Simulation summary

PBE gives cubic zirconium oxide a hole mass (harmonic mean over directions) of 0.714 m_e.

PBEsol predicts that Pb3SnZr2O9 (space group Cmmm) (remark: doubtful) has a hole mass (harmonic mean over directions) of 1.656 m_e.

optB86b-vdW predicts that δ-MgB2H8 (-0.5% biaxial strain in the (100) plane) has a hole mass (harmonic mean over directions) of 2.019 m_e.

RPBE+SOC gives a freestanding sheet of WMo2S6 (+1.2% biaxial strain in its plane) a hole mass (harmonic mean over directions) of 0.778 m_e.

r²SCAN predicts that Cd2Sn2GeO8 (space group C2/m) (remark: doubtful) has a hole mass (harmonic mean over directions) of 1.834 m_e.

LDA gives Pb2ZrTiO6 (space group Pmm2) (+2.4% biaxial strain in the (010) plane) a hole mass (harmonic mean over directions) of 0.482 m_e, an energy relative to the unstrained cell of 9.420 meV/atom and a mean in-plane stress, positive in tension of 4.485 GPa.

PBE predicts that ordered W0.25Mo0.75S0.5Te1.5 (space group Imm2) (remark: doubtful) has a hole mass (harmonic mean over directions) of 0.875 m_e.

PBE+D4 gives ordered Mg0.25Cd0.25Zn0.5O (space group Cm) (-1% biaxial strain in the (001) plane) a hole mass (harmonic mean over directions) of 0.537 m_e.

PBEsol predicts that ordered ZnGeAs0.5P1.5 (space group C2) (at 4.5 GPa) has a hole mass (harmonic mean over directions) of 0.188 m_e.

PBE predicts that ordered K0.5Li0.5TaO3 (space group R3) (+3% uniaxial strain along [0001]) (remark: doubtful) has a hole mass (harmonic mean over directions) of 2.335 m_e.

rev-vdW-DF2 gives ordered W0.25Mo0.75O2 (space group Pmm2) a hole mass (harmonic mean over directions) of 0.497 m_e.

PBE predicts that LaYLu2O6 (space group Pm) (-2% uniaxial strain along [100]) (remark: doubtful) has a hole mass (harmonic mean over directions) of 1.165 m_e.